Calculated properties

Experimentally, CuGaSe2 (I-42d) has a hole mass of 1.2 m_e. Within r2SCAN, chalcopyrite CuGaSe$_2$ is found to have a hole mass in the heaviest direction of 0.74 mₑ, a holes' distance to the next band at their edge of 0.11 eV, an electrons' least distance to the next band, among the states near their edge of 1.49 eV, a holes' least distance to the next band, among the states near their edge of 0.03 eV and a mean mass of the heavier carrier of 0.63 mₑ.